DFT results

Within PBE+U, sulvanite Cu3VS4 (P-43m) (remark: the highest of several) is found to have a longitudinal optical phonon frequency at the Γ point of 444 cm-1.

Within PBEsol, α-gallium nitride (remark: the highest of several in any direction) is found to have a longitudinal optical phonon frequency at the Γ point of 717 cm-1. In the lab, GaN (P63mc) shows a zone-centre LO phonon of 741 cm⁻¹ (E1, Raman).

bismuthinite (Bi2S3) (Pnma) was studied in B3LYP (remark: the highest of several in any direction), where its longitudinal optical phonon frequency at the Γ point equals 309 cm-1.

Within rVV10, rocksalt silver(I) fluoride (Fm-3m) (remark: the same as its TO mode, since it is a metal in this method) is found to have a longitudinal optical phonon frequency at the Γ point of 187 cm-1. Measurements on AgF (Fm-3m) find a zone-centre LO phonon of 9.6 THz (NaCl structure).

Within HSEsol, tetragonal Na3PS4 (P-421c) (remark: the highest of several in any direction) is found to have a longitudinal optical phonon frequency at the Γ point of 585 cm-1.

bismoclite (bismuth chloride oxide) was studied in BLYP (remark: it relaxed far from the starting structure; the highest of several in any direction), where its longitudinal optical phonon frequency at the Γ point equals 494 cm-1.

zircon-type thulium phosphate was studied in r2SCANh (remark: the highest of several in any direction), where its longitudinal optical phonon frequency at the Γ point equals 1214 cm-1.

calomel (mercury(I) chloride) was studied in r2SCAN+D3 (remark: the highest of several in any direction), where its longitudinal optical phonon frequency at the Γ point equals 279 cm-1.

xenotime yttrium phosphate was studied in r2SCAN0 (remark: the highest of several in any direction), where its longitudinal optical phonon frequency at the Γ point equals 1229 cm-1.

schafarzikite (FeSb2O4) was studied in B3LYP (remark: the highest of several in any direction), where its longitudinal optical phonon frequency at the Γ point equals 706 cm-1.

Within r2SCAN, tetragonal bismuth oxide iodide (remark: the highest of several in any direction) is found to have a longitudinal optical phonon frequency at the Γ point of 492 cm-1.

Within r2SCAN0, Rb2ZrF6 (rubidium hexafluorozirconate) (P-3m1) (remark: the highest of several in any direction) is found to have a longitudinal optical phonon frequency at the Γ point of 597 cm-1.

KNb3O8 (potassium triniobate) (Cmcm) was studied in B3LYP (remark: the highest of several in any direction), where its longitudinal optical phonon frequency at the Γ point equals 1006 cm-1.

α-molybdenum(VI) oxide was studied in PBE+D3 (remark: D3 may have made this false; the highest of several in any direction), where its longitudinal optical phonon frequency at the Γ point equals 1032 cm-1.

Within PBE+D3, spinel zinc thiochromite (remark: D3 may have made this false; the highest of several) is found to have a longitudinal optical phonon frequency at the Γ point of 379 cm-1.

Within RPBE, delafossite cuprous ferrite (R-3m) (remark: the highest of several in any direction) is found to have a longitudinal optical phonon frequency at the Γ point of 581 cm-1.

Within PBE, Sc3CrO6 (R-3) (remark: the highest of several in any direction) is found to have a longitudinal optical phonon frequency at the Γ point of 692 cm-1.

orthorhombic terbium manganite was studied in PBE0 (remark: the highest of several in any direction), where its longitudinal optical phonon frequency at the Γ point equals 733 cm-1.

Within revPBE+D3, kyawthuite (BiSbO4) (C2/c) (remark: the highest of several in any direction) is found to have a longitudinal optical phonon frequency at the Γ point of 713 cm-1.

Within r2SCAN0, scheelite strontium tungstate (I41/a) (remark: the highest of several in any direction) is found to have a longitudinal optical phonon frequency at the Γ point of 940 cm-1.

fluorite europium(II) fluoride was studied in BLYP (remark: the same as its TO mode, since it is a metal in this method), where its longitudinal optical phonon frequency at the Γ point equals 155 cm-1. When it is measured, the zone-centre LO phonon is 347 cm⁻¹ (fluorite, 298 K).

Within r2SCAN+rVV10, ZnMn2O4 (I41/amd) (remark: the highest of several in any direction; with HSE06's ε∞) is found to have a longitudinal optical phonon frequency at the Γ point of 741 cm-1.

2H-tin disulfide was studied in HSE06 (remark: the highest of several in any direction), where its longitudinal optical phonon frequency at the Γ point equals 366 cm-1.

Within B3LYP, chalcopyrite copper iron sulfide (remark: the highest of several in any direction) is found to have a longitudinal optical phonon frequency at the Γ point of 378 cm-1.

Within r2SCAN0, scheelite-type calcium tungstate (remark: the highest of several in any direction) is found to have a longitudinal optical phonon frequency at the Γ point of 940 cm-1.

Within HSE06+D3, Ca(OH)2 (slaked lime) (P-3m1) (remark: the highest of several in any direction) is found to have a longitudinal optical phonon frequency at the Γ point of 3887 cm-1.

Within BLYP, tetragonal bismuth oxide bromide (P4/nmm) (remark: it relaxed far from the starting structure; the highest of several in any direction) is found to have a longitudinal optical phonon frequency at the Γ point of 475 cm-1.

scheelite-type calcium molybdate (I41/a) was studied in r2SCAN (remark: the highest of several in any direction), where its longitudinal optical phonon frequency at the Γ point equals 917 cm-1.

Within r2SCAN+D3, ZnCr2O4 (zinc chromite) (Fd-3m) (remark: the highest of several; with HSE06's ε∞) is found to have a longitudinal optical phonon frequency at the Γ point of 723 cm-1.

Within RPBE, FePS3 (iron phosphorus trisulfide) (C2/m) (remark: the highest of several in any direction) is found to have a longitudinal optical phonon frequency at the Γ point of 560 cm-1.

Within BLYP, PtSe2 (P-3m1) (remark: it relaxed far from the starting structure; the highest of several in any direction) is found to have a longitudinal optical phonon frequency at the Γ point of 210 cm-1.

Within BLYP, KPb2Cl5 (potassium lead chloride) (P21/c) (remark: the highest of several in any direction) is found to have a longitudinal optical phonon frequency at the Γ point of 211 cm-1.